Calculated properties

Task: estimate the r2SCAN result for an O atom (bonded to 1 In, 1 Ga and 2 Zn; 2.99 Å from the defect) at an O vacancy holding one H (charge +1; as H on metal; the missing O was bonded to 1 In and 2 Ga; nearest metals Ga at 1.6 Å, Ga at 2.8 Å, In at 2.8 Å, In at 2.9 Å and Zn at 3.2 Å) in In-Ga-Zn oxide (amorphous, 1:2:1 metal atomic ratio) (remark: such values missed their lab check; a learned potential made the glass).
Answer: quadrupole coupling C_Q of ¹⁷O -2.07 MHz and field-gradient asymmetry η 0.88

Task: estimate the r2SCAN result for an O atom (bonded to 2 Ga and 1 Zn; 3.11 Å from the defect) at an O vacancy with one H 4.1 Å away (charge -1; as H on metal; the missing O was bonded to 2 Ga and 1 Zn; the metals nearest to the vacant site are Zn at 1.3 Å, Ga at 1.4 Å, Ga at 2.5 Å, Ga at 3.3 Å and Ga at 3.7 Å) in gallium zinc oxide (amorphous, 2 Ga per 1 Zn) (remark: such values missed their lab check; a learned potential made the glass; metals trap two of the electrons; includes a lasting rearrangement of the glass).
Answer: quadrupole coupling C_Q of ¹⁷O 5.43 MHz and field-gradient asymmetry η 0.51

Task: estimate the HSE06 on r²SCAN geometries result for an O atom (bonded to 1 In and 2 Ga; 3.13 Å from the defect) at interstitial H (charge -1; as a hydroxyl; nearest metals Ga at 2.5 Å, Ga at 2.6 Å, In at 2.6 Å, Ga at 2.8 Å and In at 2.8 Å) in indium gallium oxide (amorphous, 1 In per 2 Ga) (remark: such values missed their lab check; a learned potential made the glass; metals trap two of the electrons, and in HSE06 such forms are almost never as stable as charge +1; includes a lasting rearrangement of the glass).
Answer: quadrupole coupling C_Q of ¹⁷O 4.78 MHz

Q: What does LAK on r²SCAN geometries give for an O atom (bonded to 2 In and 2 Ga; to 2 In and 1 Ga without the defect; 2.53 Å from the defect) at an O vacancy holding two H (charge 0; as two H on metals; the missing O was bonded to 2 In and 2 Ga; nearest metals In at 1.9 Å, Ga at 2.1 Å, In at 2.1 Å, Ga at 2.9 Å and Ga at 3.4 Å) in indium gallium oxide (amorphous, 2 In per 1 Ga) (remark: such values missed their lab check; a learned potential made the glass; includes a lasting rearrangement of the glass)?
A: The quadrupole coupling C_Q of ¹⁷O is 3.85 MHz.

Q: What does LAK on r²SCAN geometries give for an O atom (bonded to 3 In and 1 Ga; 2.42 Å from the defect) at interstitial H (charge -1; as H on metal; nearest metals Ga at 1.6 Å, In at 2.0 Å, Ga at 2.7 Å, In at 2.7 Å and Ga at 3.3 Å) in indium gallium oxide (amorphous, 1 In per 1 Ga) (remark: such values missed their lab check; a learned potential made the glass; usually not the lowest form at this charge)?
A: The quadrupole coupling C_Q of ¹⁷O is 1.28 MHz.

Q: What does LAK on r²SCAN geometries give for an O atom (bonded to 2 In and 1 Ga; 3.45 Å from the defect) at an O vacancy with one H 2.9 Å away (charge -1; as H on metal; the missing O was bonded to 4 Ga; the metals nearest to the vacant site are Ga at 1.4 Å, Ga at 1.5 Å, Ga at 2.4 Å, Ga at 3.5 Å and Ga at 3.8 Å) in indium gallium oxide (amorphous, 1 In per 5 Ga) (remark: such values missed their lab check; a learned potential made the glass; metals trap two of the electrons, and in HSE06 such forms are almost never as stable as charge +1)?
A: The quadrupole coupling C_Q of ¹⁷O is 4.75 MHz.

Task: estimate the r2SCAN result for an O atom (bonded to 2 In and 1 Zn; 3.57 Å from the defect) at interstitial H (charge -1; as a hydroxyl; nearest metals Zn at 2.6 Å, In at 2.6 Å, In at 2.9 Å, In at 2.9 Å and In at 3.0 Å) in In-Ga-Zn oxide (amorphous, 2:1:2 metal atomic ratio) (remark: such values missed their lab check; a learned potential made the glass; it may ionize in a larger cell; metals trap two of the electrons, and in HSE06 such forms are almost never as stable as charge +1).
Answer: quadrupole coupling C_Q of ¹⁷O 4.41 MHz and field-gradient asymmetry η 0.45

Q: What does LAK on r²SCAN geometries give for an O atom (bonded to 3 In at 2.12 to 2.16 Å) in am-In₂O₃ (quenched, defect-free, sample ID 6) (remark: such values missed their lab check; a learned potential made the glass)?
A: The quadrupole coupling C_Q of ¹⁷O is 3.78 MHz.

Q: What does LAK on r²SCAN geometries give for an O atom (bonded to 2 In and 2 Zn at 1.97 to 2.23 Å) in In-Ga-Zn oxide (amorphous, 2:1:3 metal atomic ratio) (quenched, defect-free, sample ID 5) (remark: such values missed their lab check; a learned potential made the glass; the sign means little, as η is near 1)?
A: The quadrupole coupling C_Q of ¹⁷O is -1.05 MHz.

Q: What does r2SCAN give for an O atom (neighbours Ga at 1.91 Å (which has 4 O), Zn at 1.94 Å (4 O), Zn at 1.99 Å (3 O), Zn at 2.13 Å (4 O); 2.28 Å from the defect) at an O vacancy (charge +2; the missing O was bonded to 1 Ga and 3 Zn; nearest metals Zn at 2.2 Å, Zn at 2.3 Å, Zn at 2.3 Å, Ga at 2.7 Å and Zn at 3.2 Å) in amorphous In-Ga-Zn oxide (In:Ga:Zn = 1:1:2) (remark: such values missed their lab check; a learned potential made the glass; the sign means little, as η is near 1)?
A: The quadrupole coupling C_Q of ¹⁷O is 2.07 MHz and the field-gradient asymmetry η is 0.84.

Q: What does r2SCAN give for an O atom (neighbours Ga at 1.79 Å (which has 4 O), Ga at 1.88 Å (5 O), Ga at 2.21 Å (5 O); 3.57 Å from the defect) at an O vacancy (charge +2; the missing O was bonded to 1 In, 2 Ga and 1 Zn; nearest metals In at 2.4 Å, Ga at 2.5 Å, Zn at 2.7 Å, Ga at 2.8 Å and Zn at 3.2 Å) in In-Ga-Zn oxide (amorphous, 1:4:1 metal atomic ratio) (remark: such values missed their lab check; a learned potential made the glass; includes a lasting rearrangement of the glass)?
A: The quadrupole coupling C_Q of ¹⁷O is -3.50 MHz and the field-gradient asymmetry η is 0.78.

Q: What does HSE06 on r²SCAN geometries give for an O atom (bonded to 4 In; 2.99 Å from the defect) at interstitial H (charge -1; as a hydroxyl; nearest metals In at 2.4 Å, In at 2.7 Å, In at 2.7 Å, In at 2.8 Å and Zn at 2.8 Å) in indium zinc oxide (amorphous, 2 In per 1 Zn) (remark: such values missed their lab check; a learned potential made the glass; the structure isn't a minimum in HSE06; it may ionize in a larger cell; metals trap two of the electrons, and in HSE06 such forms are almost never as stable as charge +1)?
A: The quadrupole coupling C_Q of ¹⁷O is -1.01 MHz.

Task: estimate the HSE06 on r²SCAN geometries result for an O atom (bonded to 3 In and 1 Zn; 2.88 Å from the defect) at interstitial H (charge -1; as H on metal; nearest metals Ga at 1.9 Å, In at 1.9 Å, Ga at 3.0 Å, Ga at 3.2 Å and Ga at 3.3 Å) in In-Ga-Zn oxide (amorphous, 2:3:1 metal atomic ratio) (remark: such values missed their lab check; a learned potential made the glass; usually not the lowest form at this charge).
Answer: quadrupole coupling C_Q of ¹⁷O -3.40 MHz

Q: What does HSE06 on r²SCAN geometries give for an O atom (bonded to 2 In and 1 Ga; 3.52 Å from the defect) at interstitial H (charge -1; as H on metal; nearest metals Ga at 1.6 Å, In at 2.4 Å, In at 3.1 Å, In at 3.3 Å and Ga at 3.6 Å) in indium gallium oxide (amorphous, 3 In per 1 Ga) (remark: such values missed their lab check; a learned potential made the glass; usually not the lowest form at this charge; includes a lasting rearrangement of the glass; the sign means little, as η is near 1)?
A: The quadrupole coupling C_Q of ¹⁷O is -4.57 MHz.

Task: estimate the r2SCAN result for an O atom (bonded to 3 Ga; 1.86 Å from the defect) at interstitial H (charge +1; as a hydroxyl; nearest metals Ga at 2.5 Å, Ga at 2.5 Å, Ga at 2.7 Å, Ga at 2.9 Å and Ga at 3.1 Å) in am-Ga₂O₃ (remark: such values missed their lab check; a learned potential made the glass; the sign means little, as η is near 1).
Answer: quadrupole coupling C_Q of ¹⁷O -2.58 MHz and field-gradient asymmetry η 0.95

Task: estimate the HSE06 on r²SCAN geometries result for an O atom (bonded to 3 In; 2.65 Å from the defect) at an O vacancy with one H 2.7 Å away (charge -1; as H on metal; the missing O was bonded to 4 In; the metals nearest to the vacant site are In at 1.9 Å, In at 2.3 Å, In at 2.6 Å, In at 2.7 Å and In at 2.8 Å) in In-Ga-Zn oxide (amorphous, 3:1:1 metal atomic ratio) (remark: such values missed their lab check; a learned potential made the glass; it may ionize in a larger cell; metals trap two of the electrons, and in HSE06 such forms are almost never as stable as charge +1).
Answer: quadrupole coupling C_Q of ¹⁷O -5.90 MHz

Task: estimate the r2SCAN result for an O atom (bonded to 1 In and 3 Zn; 3.18 Å from the defect) at interstitial H (charge -1; as a hydroxyl; nearest metals Zn at 2.3 Å, Zn at 2.3 Å, Zn at 2.6 Å, Zn at 2.7 Å and In at 2.8 Å) in In-Ga-Zn oxide (amorphous, 1:3:6 metal atomic ratio) (remark: such values missed their lab check; a learned potential made the glass; metals trap two of the electrons, and in HSE06 such forms are almost never as stable as charge +1).
Answer: quadrupole coupling C_Q of ¹⁷O 2.21 MHz and field-gradient asymmetry η 0.73

Task: estimate the LAK on r²SCAN geometries result for an O atom (bonded to 2 In and 1 Ga; 3.47 Å from the defect) at an O vacancy holding one H (charge -1; as H on metal; the missing O was bonded to 3 In and 1 Ga; nearest metals In at 1.8 Å, Ga at 1.9 Å, In at 2.4 Å, In at 2.8 Å and In at 3.4 Å) in In-Ga-Zn oxide (amorphous, 10:1:1 metal atomic ratio) (remark: such values missed their lab check; a learned potential made the glass; it may ionize in a larger cell; metals trap two of the electrons, and in HSE06 such forms are almost never as stable as charge +1).
Answer: quadrupole coupling C_Q of ¹⁷O 3.47 MHz

Q: What does LAK on r²SCAN geometries give for an O atom (bonded to 1 Ga and 2 Zn at 1.83 to 1.92 Å) in gallium zinc oxide (amorphous, 1 Ga per 2 Zn) (quenched, defect-free, sample ID 5) (remark: such values missed their lab check; a learned potential made the glass)?
A: The quadrupole coupling C_Q of ¹⁷O is 3.61 MHz.

Task: estimate the r2SCAN result for an O atom (bonded to 4 Zn; 3.04 Å from the defect) at interstitial H (charge -1; as H on metal; nearest metals Zn at 1.7 Å, In at 1.9 Å, Zn at 2.7 Å, Zn at 2.8 Å and Zn at 3.0 Å) in indium zinc oxide (amorphous, 1 In per 5 Zn) (remark: such values missed their lab check; a learned potential made the glass; usually not the lowest form at this charge; includes a lasting rearrangement of the glass).
Answer: quadrupole coupling C_Q of ¹⁷O 2.36 MHz and field-gradient asymmetry η 0.80

Q: What does r2SCAN give for an O atom (bonded to 2 In and 1 Ga; 2.73 Å from the defect) at interstitial H (charge +1; as a hydroxyl; nearest metals Zn at 2.3 Å, Ga at 2.4 Å, In at 2.6 Å, Ga at 3.0 Å and In at 3.0 Å) in In-Ga-Zn oxide (amorphous, 3:2:1 metal atomic ratio) (remark: such values missed their lab check; a learned potential made the glass)?
A: The quadrupole coupling C_Q of ¹⁷O is -3.69 MHz and the field-gradient asymmetry η is 0.56.

Q: What does HSE06 on r²SCAN geometries give for an O atom (bonded to 3 In; 3.42 Å from the defect) at an O vacancy holding one H (charge +1; as H on metal; the missing O was bonded to 3 In and 1 Zn; nearest metals In at 2.0 Å, In at 2.3 Å, Zn at 2.6 Å, In at 2.7 Å and In at 3.6 Å) in indium zinc oxide (amorphous, 1 In per 3 Zn) (remark: such values missed their lab check; a learned potential made the glass)?
A: The quadrupole coupling C_Q of ¹⁷O is 4.95 MHz.

Task: estimate the r²SCAN with semicore states result for an O atom (bonded to 1 Ga and 3 Zn at 1.85 to 2.29 Å) in gallium zinc oxide (amorphous, 1 Ga per 5 Zn) (quenched, defect-free, sample ID 6) (remark: such values missed their lab check; a learned potential made the glass).
Answer: quadrupole coupling C_Q of ¹⁷O 3.30 MHz

Q: What does HSE06 on r²SCAN geometries give for an O atom (bonded to 3 In; 2.95 Å from the defect) at interstitial H (charge -1; as H on metal; nearest metals In at 1.9 Å, In at 2.0 Å, In at 2.9 Å, In at 3.1 Å and In at 3.3 Å) in indium zinc oxide (amorphous, 5 In per 1 Zn) (remark: such values missed their lab check; a learned potential made the glass; usually not the lowest form at this charge; includes a lasting rearrangement of the glass)?
A: The quadrupole coupling C_Q of ¹⁷O is 3.41 MHz.